{"compound": "SrTiO3", "space_group": "P63/mmc", "system": "+2.4% biaxial strain in the (0001) plane", "method": "PBEsol", "E_strain [meV/atom]": 13.03, "mean in-plane stress σ∥ (positive = tensile) [GPa]": 6.938}
{"compound": "orthorhombic CaNi7Cd2In4", "space_group": "Ibam, orthorhombic", "method": "PBE", "ΔHf [eV per atom]": -0.17}